First-principles data

Task: estimate the PBEsol ΔSCF on HSE06 geometries result for a Hf atom (bonded to 7 O at 2.05 to 2.37 Å; 2.9 Å from the defect's centre; 3.1 Å into the amorphous HfO2 from the interface) at an O vacancy (charge +1; spin moment 1 μB; 1.7 Å into the amorphous HfO2 from the interface) in a stack of HfO<sub>2</sub> on Al<sub>2</sub>O<sub>3</sub> (both amorphous) (remark: atoms' shifts narrowly missed their lab check; one small model of the interface; includes a wider rearrangement of the stack; the carrier is trapped on other atoms nearby; the frozen core made Hf's shifts 21% too large in test molecules).
Answer: ΔE<sub>B</sub>^initial(Hf 4f) vs. the same atom without the defect 0.06 eV